Compound	System	Theory	Remark	Result
AlN(0001), with three F for every four top Al atoms	C atom (bonded to H and 2 C; C-C 1.41 Å; one of 4 alike) of intact adsorbed aniline, coverage 1.00 per nm²	PBEsol ΔSCF on r²SCAN+rVV10 geometries	not checked against measurements; the slab has an unscreened polarization field; a bond of the surface opens	C 1s core-level shift (CLS) vs. C bonded to H and 2 C in gas-phase aniline, averaged over 4 such atoms 1.19 eV
hydroxylated m-ZrO2(-111) at a bridging OH coverage of 4.5 nm⁻²	C atom (bonded to 2 H, O and C) of intact adsorbed BuOH, adsorption density 0.75 nm⁻²	HSE06 ΔSCF on r²SCAN+rVV10 geometries	not checked against measurements; a bond of the surface opens	core-level C 1s binding-energy shift (relative to C bonded to 2 H, O and C in gaseous BuOH) -0.97 eV